Crystal; Space group; System; Theory; Remark; Result; measured
Ge–O bond cleavage in GeCl3-OGeH3 (a cluster model of GeO2) by OH⁻ in aqueous solution; -; associative pathway, 3 additional explicit waters, etchant concentration 1 mol/L; r2SCAN-D4/SMD//B3LYP-D4; "this method missed its lab check; the change with temperature is unreliable"; common logarithm of the transition-state theory (TST) rate per bond per second in 1 molar etchant at 80 °C 4.6; -
C11b molybdenum digermanide; -; -; r2SCAN; -; "lattice parameter a 3.318 Å; lattice constant c 8.193 Å"; a = 3.31 Å (MoSi2 type, high-temperature phase)
acid dissociation C2H5N4⁺ ⇌ C2H4N4 + H⁺ in water; -; ligand, in any protonation state: 3-amino-1,2,4-triazole; ωB97M-V/C-PCM//B3LYP-D4 with no outer waters and a literature proton hydration energy; the same calculation in ωB97M-V/SMD missed its lab check; −log₁₀ Ka (T = 25 °C) 2.1; -
h-boron nitride; -; W interstitial; DD-RSH-CAM; "a lower state may be missing; spin-orbit coupling matters here, and is left out; less sure for a partly filled d or f shell; this method missed its lab check"; "(3+/2+) charge transition level above the VBM 0.74 eV; (3+/2+) charge transition level below the CBM 5.99 eV; (2+/+) charge transition level above the VBM 1.94 eV; (2+/+) charge transition level below the CBM 4.79 eV; (+/0) charge transition level above the VBM 3.54 eV; (+/0) charge transition level below the CBM 3.19 eV"; -
monoclinic gallium oxide; -; Pd interstitial; HSE06; -; "d_min(Pd–O), q = +4 1.95 Å; d_min(Pd–O), q = +2 1.94 Å; d_min(Pd–O), q = +1 1.98 Å; d_min(Pd–O), q = 0 1.97 Å"; -
C at the coincidence interface of Al(111) with Al2-terminated α-Al2O3(0001); -; lowest-energy site, one solute atom per 0.83 nm², 3:1 surface unit cell match, twist angle 30°, Al2O3 strain 2.8% and 2.8%; r2SCAN; "an idealized interface, with no sites tried inside the Al2O3; the interface's composition is only metastable; a lower, rearranged form isn't counted"; "distance between the carbon solute and its closest aluminum neighbor 1.85 Å; net Bader charge of the C solute -2.95 e; Voronoi atomic volume of segregated C 11.4 Å³"; -
polar orthorhombic (Pca21) ZrO2 with Y on 6.25% of the cation sites, Ge on 3.12% of the cation sites and compensating vacancies on 1.56% of the O sites; -; stress-free, one quasi-random Zr29Y2GeO63 cell, uniform polarization reversal with the polar and spacer layers swapping roles; r2SCAN+rVV10; "this method missed its lab check; real films switch at far lower fields"; "theoretical intrinsic coercivity from the steepest slope of the polarization-reversal path, forward 9.1 MV/cm; homogeneous-switching coercive field from the path's steepest slope, backward 6.0 MV/cm"; -
aqueous Ge(OH)3-SiH3 + HF reaction (Ge–Si cleavage, SiGe cluster model); -; associative pathway, 3 additional explicit waters, etchant concentration 1 mol/L; B3LYP-D4/C-PCM; "this method missed its lab check; ωB97M-V's barriers for Ge and SiGe are far above those from measured etch rates"; Gibbs free energy increase at 25 °C between the two points that define the ωB97M-V barrier 182.9 kJ mol⁻¹; -
saddle point for N migration into the Mo(110) surface; -; the most weakly bound atom of an adsorbed layer of 5.3 N atoms/nm² (3 per cell), with the others left on the surface, between its most stable site up to 2.15 Å deep and that 2.15 to 4.3 Å deep; rev-vdW-DF2; -; "N vib. freq. (fixed host, lower of 2 modes ⊥ to path) 586 1/cm; higher frequency of the two N modes orthogonal to the reaction coordinate in a rigid host 699 1/cm"; -
freestanding anatase (I41/amd) TiO2 (101) slab with 4 cation layers; -; (2×1) surface cell of 39 Å², 1 H2O adsorbed per side; one-shot HSE06 on r2SCAN+rVV10 orbitals and geometries; "not checked against measurements; sensitive to the arrangement of H; one-shot gaps come out too wide in this compound; the k-mesh can miss a band edge"; E_vac − E_CBM(bulk) averaged over both faces 3.83 eV; -
zinc blende Al0.67Sc0.33N with P on 8.33% of the anion sites; -; stress-free, one quasi-random Al32Sc16P4N44 cell; LDA; not checked against measurements; lattice parameter a 4.573 Å; -
aqueous Si(CH2SiH3)(OH)2-NHSiH3 + HF reaction (Si–N cleavage, SiCN cluster model); -; associative pathway, 3 additional explicit waters, etchant concentration 1 mol/L; PBE0-D3(BJ)/SMD//B3LYP-D4; this method missed its lab check; "Gibbs free energy of association of the separated reactants into the reactant complex at 25 °C 23.4 kJ mol⁻¹; ΔG_TS1 relative to the sum of the isolated reactants (Si–F bond making, T = 25 °C) 55.2 kJ mol⁻¹; Gibbs free energy of the intermediate (adduct) relative to the separated reactants at 25 °C -0.9 kJ mol⁻¹; Gibbs free energy of TS2 (Si–N bond cleavage) relative to the separated reactants at 25 °C 2.8 kJ mol⁻¹; Gibbs energy ΔG of the post-reactive complex relative to the reactants at infinite separation (25 °C) -37.7 kJ mol⁻¹"; -
Sb_2 on α-cristobalite SiO2(101) with 4.9 F/nm²; -; adsorption only, no surface reaction; r2SCAN+rVV10; this method missed its lab check; energy of the heaped or upright form less the flat-lying form 0.05 eV; -
dissociation of Ta(NH)F3* into TaNF3* and H* on N-terminated ε-TaN(10-11); -; -; optB88-vdW//rev-vdW-DF2; the same calculation in rev-vdW-DF2 missed its lab check; energy barrier for the surface reaction from the adsorbed initial state 0.92 eV; -
SiH2F2* dissociation to SiHF2* and H* on NiSi(010) with mixed Ni/Si termination (indexed with b < a < c); -; -; rev-vdW-DF2; -; "Si–H distance in the transition state, breaking bond 2.26 Å; ν_imag of the transition state (magnitude, slab frozen) 448 1/cm; transition-state net Bader charge of the adsorbate -0.09 e; ZPE(TS) − ZPE(reactant state) -0.06 eV"; -
indium zinc oxide (amorphous, 1 In per 5 Zn); -; "Zn atom (bonded to 4 O; 3.99 Å from the defect) at an O vacancy holding one H (charge +1; as H on metal; the missing O was bonded to 4 Zn; nearest metals Zn at 1.9 Å, Zn at 2.0 Å, Zn at 2.0 Å, Zn at 2.8 Å and Zn at 3.1 Å)"; r2SCAN; "not checked against measurements; a learned potential made the glass; without the cell's charged background, about 0.2 eV higher per unit of positive charge; with the core hole its sign may differ"; "Zn 1s binding energy shift in the initial-state approximation, relative to the Zn mean in the pristine film 0.30 eV; defect-induced initial-state shift in the Zn 1s binding energy of the same atom 0.02 eV"; -
gaseous Cu(PMe3); -; name: (trimethylphosphine)copper; binary-encounter-Bethe (BEB) theory on Hartree-Fock orbitals with an ωB97M-V threshold; "not checked against measurements; Hartree-Fock's electronic state may differ from DFT's"; "electron-impact total ionization cross section (TICS) at 50 eV 14.5 Å²; electron-impact total ionization cross section (TICS) at 70 eV 15.2 Å²; electron-impact total ionization cross section (TICS) at 100 eV 14.8 Å²; electron-impact total ionization cross section (TICS) at 200 eV 12.1 Å²; electron-impact total ionization cross section (TICS) at 500 eV 7.51 Å²; electron-impact total ionization cross section (TICS) at 1000 eV 4.71 Å²"; -
lead-doped SiGe (F-43m) with a dopant concentration of 7.3×10²⁰ atoms/cm³ (3.12% of the silicon replaced); -; long-range-ordered alloy, regularly spaced neutral dopants, constrained to the pristine r2SCAN cell, no SO coupling; TASK on r2SCAN geometries; not checked against measurements; number of free carriers per dopant atom in the host bands 0.00; -
gas-phase dissociative electron attachment e⁻ + LuMe → Lu + CH3⁻; -; -; B2GP-PLYP-D3(BJ)//ωB97X-D3(BJ); "not checked against measurements; an atom's spin-orbit lowering may be too small"; reaction threshold energy from thermochemistry at 0 K 3.26 eV; -
cubic strontium titanate; No. 221; S-for-O substitution; r2SCAN with HSE06 band edges; a further charge may be stable; "max. stable charge state q 4 e; lower limit of the stable charge states 0.00 e"; -
gas-phase dissociative electron attachment e⁻ + W(NtBu)(NMe2) → W(NtBu) + NMe2⁻; -; -; PBE0-D3(BJ)//ωB97X-D3(BJ); "not checked against measurements; a ground state's spin is unsure"; reaction threshold energy from thermochemistry at 0 K 3.16 eV; -
gas-phase reaction [Y(iBu)3]2 → 2 Y(iBu)3; -; -; ωB97M-V//PBE0-D3(BJ); not checked against measurements; "dissociation enthalpy ΔH at 298 K 198.8 kJ mol⁻¹; reaction Gibbs energy, ΔrG, at T = 298 K and p = 1 bar 136 kJ mol⁻¹; reaction Gibbs energy, ΔrG, at T = 500 K and p = 1 bar 90 kJ mol⁻¹; reaction Gibbs energy, ΔrG, at T = 700 K and p = 1 bar 44 kJ mol⁻¹"; -
the gas-phase reaction Sc(Me-amd)3 → Sc(CH3NC(CH3)NCH2)(Me-amd) + HMe-amd; -; HMe-amd: N,N'-dimethylacetamidine, Me-amd: N,N'-dimethylacetamidinate; transition-state theory on PBE0-D3(BJ) with Lindemann falloff; "the same calculation in ωB97M-V missed its lab check on main-group rates; the saddle lies below the separated products; a bond opens before this saddle, over an unknown barrier"; decadic logarithm of the maximum rate coefficient in s⁻¹ at 300 °C in 100 Pa of N2 -8.2; -
cleavage of the Si–C bond in Si(OH)3-CH(SiH3)2 (model cluster for SiC or SiCO) by aqueous HF2⁻; -; associative pathway, 3 additional explicit waters, etchant concentration 1 mol/L; ωB97M-V/SMD//B3LYP-D4; "this method missed its lab check; the change with temperature is unreliable"; "free energy of activation ΔG_act (80 °C, max. rise from reactants or any prior minimum) 129.1 kJ mol⁻¹; common logarithm of the transition-state theory (TST) rate per bond per second in 1 molar etchant at 80 °C -6.2"; -